Calculated properties

r2SCAN+rVV10 run on C15H18O3S2 [Cc, #9] finished: hole mass (along b) = 2.1 m_e, hole mass (along a) = 7.3 m_e
r2SCAN+rVV10 run on Cs2Cu2ZrS4 [C222] finished: hole mass (along b) = 3.0 m_e, hole mass (along a) = 4.8 m_e, hole mass (along c) = 6.9 m_e
r2SCAN meta-GGA run on Rb3TlZn2F8 [P-3m1] finished: hole mass (in the ab plane) = 3.2 m_e
r2SCAN+rVV10 run on C11H10O4 [P-1, #2] finished: hole mass (at 4° from a) = 3.2 m_e, hole mass (at 3° from c) = 20 m_e